Computed values

## Ag3Al (C2/m), Pb substituting for Al, 1 in 8
DFT (PBEsol) results
D(E) averaged from about 0.4 eV below to about 0.4 eV above EF: 0.288 states/eV per atom

## Cr3Si-type Mo3Al, Mg_Al center, 1 in 8
DFT (r2SCAN) results
D(E) averaged from about 0.4 eV below to about 0.4 eV above EF: 0.410 states/eV per atom

## TaNbCN (P6_3mc), V_C[0] center, 32-atom cell
hybrid DFT (HSE06) results
D(E) averaged from about 0.4 eV below to about 0.4 eV above EF: 0.259 states/eV per atom

## L21 MnCo2Si, In_Co center, 6.25% In
hybrid DFT (HSE06) results
D(E) averaged from about 0.4 eV below to about 0.4 eV above EF: 0.197 states/eV per atom
spin polarization ratio near the Fermi energy: 51.75 %
M_tot per cell: 44.01 μB
highest spin magnetic moment among all atomic sites: 3.602 μB

## Ti3TaGe2Si6 (C222)
vdW-DF-cx results
D(E) averaged from about 0.4 eV below to about 0.4 eV above EF: 0.291 states/eV per atom

## IrPt2S6 (C2/m), V_Pt[0] center, 27-atom cell
DFT (LDA) results
D(E) averaged from about 0.4 eV below to about 0.4 eV above EF: 0.424 states/eV per atom

## Sc4AuAg2In (R-3m)
DFT (PBEsol) results
D(E) averaged from about 0.4 eV below to about 0.4 eV above EF: 0.883 states/eV per atom

## La10Ge3As3 (P31m), neutral H interstitial, 48-atom cell
DFT (PBEsol) results
D(E) averaged from about 0.4 eV below to about 0.4 eV above EF: 0.959 states/eV per atom

## NbMo3SSe7 (P3m1), V_Mo[0] center (site 2 of 3), 36-atom cell
rVV10 results
D(E) averaged from about 0.4 eV below to about 0.4 eV above EF: 0.451 states/eV per atom

## Pt5Pd3 (R-3m), neutral Pt vacancy (site 1 of 3), 32-atom cell
SCAN results
D(E) averaged from about 0.4 eV below to about 0.4 eV above EF: 1.504 states/eV per atom

## Mg2Pd (I41/amd)
MS-PBEl results
D(E) averaged from about 0.4 eV below to about 0.4 eV above EF: 0.388 states/eV per atom

## NbMoCN (P-6m2), C_N[0] center, 32-atom cell
DFT (PBEsol) results
remark: doubtful: the cell isn't fully relaxed
D(E) averaged from about 0.4 eV below to about 0.4 eV above EF: 0.371 states/eV per atom